First-principles data

LAK on r2SCAN geometries run on a-InGaO (In:Ga = 1:5), Ga atom (bonded to 6 O at 1.91 to 2.20 Å), sample 2, generated by quenching, no defect introduced (remark: such values missed their lab check; a learned potential made the glass) finished: C_Q(⁷¹Ga) = 8.5 MHz
HSE06 on r2SCAN geometries run on a-GaZnO (Ga:Zn = 2:1), Ga atom (bonded to 5 O; 3.88 Å from the defect) at an O vacancy (charge 0; the missing O was bonded to 3 Ga; nearest metals Ga at 1.4 Å, Ga at 1.6 Å, Ga at 2.3 Å, Zn at 3.2 Å and Ga at 3.3 Å) (remark: such values missed their lab check; a learned potential made the glass) finished: C_Q(⁷¹Ga) = -17.0 MHz
r²SCAN run on low-density amorphous InGaZnO4 (5.53 g/cm³), Ga atom (bonded to 4 O; 3.07 Å from the defect) at an O vacancy holding two H (charge +2; as one H on metal and a hydroxyl; the missing O was bonded to 4 In; nearest metals In at 2.3 Å, In at 2.3 Å, In at 2.3 Å, In at 2.6 Å and Ga at 3.6 Å) (remark: such values missed their lab check; a learned potential made the glass) finished: C_Q(⁷¹Ga) = 15.9 MHz, EFG asymmetry parameter η = 0.84
HSE06 on r2SCAN geometries run on amorphous Ga2O3, Ga atom (bonded to 5 O; to 4 O without the defect; 3.18 Å from the defect) at an O vacancy holding one H (charge -1; as H on metal; the missing O was bonded to 4 Ga; nearest metals Ga at 1.9 Å, Ga at 2.1 Å, Ga at 2.2 Å, Ga at 2.3 Å and Ga at 3.2 Å) (remark: such values missed their lab check; a learned potential made the glass; metals trap two of the electrons, and in HSE06 such forms are almost never as stable as charge +1) finished: C_Q(⁷¹Ga) = -18.7 MHz
HSE06 on r2SCAN geometries run on amorphous In-Ga oxide (In:Ga = 3:1), Ga atom (bonded to 5 O; 3.78 Å from the defect) at interstitial H (charge +1; as a hydroxyl; nearest metals In at 2.5 Å, In at 2.7 Å, In at 2.7 Å, In at 2.9 Å and In at 3.0 Å) (remark: such values missed their lab check; a learned potential made the glass; includes a lasting rearrangement of the glass) finished: C_Q(⁷¹Ga) = 8.9 MHz
HSE06 on r2SCAN geometries run on amorphous In-Ga-Zn oxide (In:Ga:Zn = 1:2:1), Ga atom (bonded to 4 O; 2.55 Å from the defect) at an O vacancy holding two H (charge +2; as one H on metal and a hydroxyl; the missing O was bonded to 1 In, 2 Ga and 1 Zn; nearest metals Ga at 1.7 Å, Ga at 2.2 Å, In at 2.4 Å, Zn at 2.5 Å and Zn at 3.6 Å) (remark: such values missed their lab check; a learned potential made the glass; the sign means little, as η is near 1) finished: C_Q(⁷¹Ga) = 19.4 MHz
r²SCAN run on amorphous In-Ga-Zn oxide (In:Ga:Zn = 1:3:2), Ga atom (bonded to 4 O; 3.14 Å from the defect) at an O vacancy holding two H (charge 0; as two H on metals; the missing O was bonded to 1 In, 1 Ga and 2 Zn; nearest metals Zn at 1.7 Å, Ga at 1.9 Å, Zn at 2.3 Å, In at 2.4 Å and Zn at 3.5 Å) (remark: such values missed their lab check; a learned potential made the glass) finished: C_Q(⁷¹Ga) = 17.2 MHz, EFG asymmetry parameter η = 0.42
LAK on r2SCAN geometries run on amorphous In-Ga-Zn oxide (In:Ga:Zn = 1:1:2), Ga atom (bonded to 4 O; 3.26 Å from the defect) at interstitial H (charge -1; as H on metal; nearest metals Zn at 1.7 Å, In at 1.9 Å, Zn at 3.2 Å, Ga at 3.3 Å and Ga at 3.3 Å) (remark: such values missed their lab check; a learned potential made the glass; usually not the lowest form at this charge; the sign means little, as η is near 1) finished: C_Q(⁷¹Ga) = 14.0 MHz
LAK on r2SCAN geometries run on amorphous In-Ga oxide (In:Ga = 1:1), Ga atom (neighbours O at 1.87, 1.90, 1.91, 1.93 and 2.29 Å; nearest metal Ga at 3.10 Å; 3.94 Å from the defect) at an O vacancy (charge +2; the missing O was bonded to 1 In and 2 Ga; nearest metals In at 2.1 Å, Ga at 2.2 Å, Ga at 2.3 Å, Ga at 2.7 Å and Ga at 3.2 Å) (remark: such values missed their lab check; a learned potential made the glass; includes a lasting rearrangement of the glass) finished: C_Q(⁷¹Ga) = 25.6 MHz, EFG asymmetry parameter η = 0.39
r²SCAN run on amorphous 3:1:2 indium-gallium-zinc oxide, Ga atom (bonded to 4 O; 3.20 Å from the defect) at interstitial H (charge -1; as H on metal; nearest metals Zn at 1.7 Å, Ga at 1.8 Å, In at 2.6 Å, Ga at 3.2 Å and Zn at 3.2 Å) (remark: such values missed their lab check; a learned potential made the glass; usually not the lowest form at this charge; the sign means little, as η is near 1) finished: C_Q(⁷¹Ga) = 7.6 MHz, EFG asymmetry parameter η = 0.96
r²SCAN run on amorphous Ga-Zn oxide (Ga:Zn = 5:1), Ga atom (bonded to 4 O; 3.81 Å from the defect) at interstitial H (charge -1; as a hydroxyl; nearest metals Zn at 2.4 Å, Ga at 2.4 Å, Ga at 2.9 Å, Ga at 3.1 Å and Ga at 3.6 Å) (remark: such values missed their lab check; a learned potential made the glass; metals trap two of the electrons, and in HSE06 such forms are almost never as stable as charge +1; includes a lasting rearrangement of the glass) finished: C_Q(⁷¹Ga) = 31.0 MHz, EFG asymmetry parameter η = 0.66
r²SCAN run on amorphous In-Ga-Zn oxide (In:Ga:Zn = 2:1:2), Ga atom (bonded to 4 O; 3.73 Å from the defect) at interstitial H (charge -1; as a hydroxyl; nearest metals Ga at 2.5 Å, Ga at 2.6 Å, Zn at 2.7 Å, Zn at 2.7 Å and Zn at 3.0 Å) (remark: such values missed their lab check; a learned potential made the glass; it may ionize in a larger cell; metals trap two of the electrons, and in HSE06 such forms are almost never as stable as charge +1; includes a lasting rearrangement of the glass; the sign means little, as η is near 1) finished: C_Q(⁷¹Ga) = 12.2 MHz, EFG asymmetry parameter η = 0.92